Crystal & Symmetry & Functional & Result \\
\hline
BaPt4As6 & C2/c & r2SCAN & mean phonon frequency (Ba) 93 cm-1; mean phonon frequency (Pt) 125 cm-1; mean phonon frequency (As) 208 cm-1 \\
Bi$_{4}$O$_{9}$B$_{2}$ & P2$_{1}$/c, No. 14 & r2SCAN & mean phonon frequency (Bi) 103 cm-1; mean phonon frequency (B) 873 cm-1; mean phonon frequency (O) 417 cm-1 \\